DFT results

one excess Ru atom in hydrogenated a-SiCN at 39 at.% H, charge state 0, averaged over the lowest-energy site in each cell / HSE06 on r²SCAN geometries (remark: not checked against measurements; the glass is a bond-switching model; the glass settled further in some cells) / solution energy relative to a free Ru atom -3.44 eV
added Zn atom in a-LaAlO3, in charge state +1, E_F = (E_VBM + E_CBM)/2, averaged over the most favourable site per cell / r²SCAN (remark: not checked against measurements; a learned potential made the glass) / dissolution energy relative to bulk Zn 1.06 eV / solution energy relative to a free Zn atom -0.41 eV
ZrN in Fm-3m, Sn atom occupying a N lattice site / RPBE on r²SCAN geometries (remark: not checked against measurements) / defect formation energy of dissolved Sn, chemical potentials set by bulk Sn and N2 9.26 eV
added Sb atom in a-SiN:H (H content 20 at.%), in charge state +3, E_F = (E_VBM + E_CBM)/2, averaged over the most favourable site per cell / r²SCAN (remark: not checked against measurements; the glass is a bond-switching model; the guest binds to a flaw of the glass in some cells) / dissolution energy relative to bulk Sb 5.79 eV / solution energy relative to a free Sb atom 3.25 eV
porous organosilicate glass (SiCOH) with a CH3:Si ratio of 2:3 (Si27C18O45H54 model), one Cl2 molecule, min.-energy site, 1 cell, d(center–nearest atom) = 3.2 Å in pristine glass, min. contact d(Cl···H) = 2.79 Å / r²SCAN+rVV10 (remark: not checked against measurements; the glass is a bond-switching model; for the intact gas, which may also react with the glass) / solution energy (relative to the free gas, negative if bound) -0.49 eV / ZPE term in the dissolution energy 0.02 eV
single Ga impurity atom in fluorosilicate glass (FSG) (SiOF) with 7% F, charge state 0, averaged over the lowest-energy site in each cell / PBEsol on r²SCAN geometries (remark: not checked against measurements; the glass is a bond-switching model) / dissolution energy relative to bulk Ga 2.80 eV / solution energy relative to a free Ga atom -0.26 eV
single Mo interstitial in amorphous SiOₓ, x = 1.5, in charge state +2, E_F = (E_VBM + E_CBM)/2, averaged over the most favourable site per cell / PBEsol on r²SCAN geometries (remark: not checked against measurements; the glass is a bond-switching model; the glass settled further in some cells; this method may prefer other sites) / dissolution energy relative to bulk Mo 6.48 eV / solution energy relative to a free Mo atom -0.63 eV
HfN in Fm-3m, interstitial F atom, most stable position, F coordination: 4 Hf + 4 N, F source: F2(g) / r²SCAN+rVV10 on rescaled r²SCAN geometries (remark: not checked against measurements) / heat of solution without zero-point correction -0.01 eV / solution energy including r2SCAN zero-point energy 0.06 eV
WN in Pm-3m, Co atom occupying a N lattice site, rich limits from the elemental reference phases or the onset of spontaneous vacancy formation, neglecting secondary compound phases / RPBE on r²SCAN geometries (remark: not checked against measurements) / solution energy of Co under W-rich conditions, relative to bulk Co 1.94 eV / solution energy of Co under N-rich conditions, relative to bulk Co 2.42 eV
compacted SiO2 glass, one Kr atom, min.-energy site, 1 cell, d(center–nearest atom) = 2.77 Å in pristine glass, min. contact d(Kr···O) = 2.93 Å / PBE0-D3(BJ) on r²SCAN+rVV10 geometries (remark: not checked against measurements; the glass is a bond-switching model) / solution energy (relative to the free gas, negative if bound) 0.32 eV
IrAl in Pm-3m, interstitial O atom, most stable position, O coordination: 2 Al + 2 Ir, O source: O2(g) / r²SCAN+rVV10 on rescaled r²SCAN geometries (remark: not checked against measurements; the real crystal is probably full of vacancies, unlike this ideal one) / heat of solution without zero-point correction 0.99 eV / solution energy including r2SCAN zero-point energy 1.05 eV
Ru in P63/mmc, interstitial Cl atom, preferred site, Cl chemical potential from Cl2(g) / RPBE on rescaled r²SCAN geometries (remark: not checked against measurements; the small cell strains the interstitial, raising its energy) / heat of solution without zero-point correction 6.87 eV / solution energy including r2SCAN zero-point energy 6.94 eV
added Cu atom in a-Cu50Zr50, initial guess: largest voids, structure relaxed, mean across sites / RPBE on r²SCAN geometries (remark: not checked against measurements; a learned potential made the glass) / dissolution energy relative to bulk Cu 0.05 eV
added Al atom in a-Ta40W35Si25, initial guess: largest voids, structure relaxed, mean across sites / r²SCAN (remark: not checked against measurements; a learned potential made the glass; the glass settled further at some sites) / dissolution energy relative to bulk Al 0.54 eV
CuAl2 in I4/mcm, O bound to the Al vacancy, O coordinated by 3 Al, vacancy formation energy included, O referenced to gas-phase O2 and removed Al to elemental Al / r²SCAN (remark: not checked against measurements) / heat of solution without zero-point correction -2.96 eV / E_sol (with ZPE) -2.93 eV
V2N in P-31m, Co on N's site, the lowest of the inequivalent sites, rich limits set by the pure elements or spontaneous vacancies, ignoring other compounds / r²SCAN (remark: not checked against measurements) / solution energy of Co under V-rich conditions, relative to bulk Co 2.28 eV / solution energy of Co under N-rich conditions, relative to bulk Co 5.57 eV
hydrogenated a-SiCN containing 39 atom % H (Si36N22C28H54 supercell), one HF molecule, min.-energy site, 1 cell, d(center–nearest atom) = 2.25 Å in pristine glass, min. contact d(H···N) = 1.53 Å / rev-vdW-DF2 on r²SCAN+rVV10 geometries (remark: not checked against measurements; the glass is a bond-switching model; for the intact gas, which may also react with the glass) / solution energy (relative to the free gas, negative if bound) -0.74 eV
added In atom in a-Si3N4, in charge state +2, E_F = (E_VBM + E_CBM)/2, averaged over the most favourable site per cell / r²SCAN (remark: not checked against measurements; a learned potential made the glass; the guest binds to a flaw of the glass in some cells; the glass settled further in some cells) / dissolution energy relative to bulk In 2.75 eV / solution energy relative to a free In atom 0.35 eV
RuAl in Pm-3m, Zn on Ru's site / r²SCAN (remark: not checked against measurements) / solution energy of Zn relative to bulk Zn and bulk Ru 0.32 eV
Ta2AlC in P63/mmc, H bound to the C vacancy, H coordination: 6 Ta, incl. E_f(V_C) vs. elemental C, H source: H2 gas / PBEsol on rescaled r²SCAN geometries (remark: not checked against measurements) / heat of solution without zero-point correction 1.48 eV / solution energy including r2SCAN zero-point energy 1.48 eV
NiAl in Pm-3m, Ta on Al's site, rich limits set by the pure elements or spontaneous vacancies, ignoring other compounds / PBEsol on r²SCAN geometries (remark: not checked against measurements) / solution energy of Ta under Ni-rich conditions, relative to bulk Ta -0.03 eV / solution energy of Ta under Al-rich conditions, relative to bulk Ta 1.08 eV
hydrogenated amorphous carbon (a-C:H) with 36% H (modelled as C96H54), one Kr atom, at one cell's lowest site, centred 2.38 Å from the nearest atom of the undisturbed glass, closest contact Kr to H 2.60 Å / r²SCAN+rVV10 (remark: not checked against measurements; the glass is a bond-switching model) / solution energy (relative to the free gas, negative if bound) 0.11 eV / ZPE term in the dissolution energy 0.02 eV
OSG (SiCOH) with one methyl group per Si atom (modeled as Si22C22O33H66), one H2 molecule, deepest energy well in a single cell, centered 2.7 Å from the closest atom of the undisturbed matrix, with a closest H–H contact of 2.46 Å / PBE0-D3(BJ) on r²SCAN+rVV10 geometries (remark: not checked against measurements; the glass is a bond-switching model) / solution energy (relative to the free gas, negative if bound) -0.14 eV
Ni3Si in Pm-3m, interstitial B atom, B in its ground-state site, adjacent to 6 Ni, reference state: alpha-rhombohedral boron / RPBE on rescaled r²SCAN geometries (remark: not checked against measurements) / heat of solution without zero-point correction 0.77 eV